| Crystal | Space group | Method | HSE06 energy gap of a single layer in vacuum [eV] |
|---|---|---|---|
| In2Se3 | P63mc | HSE | 1.05 |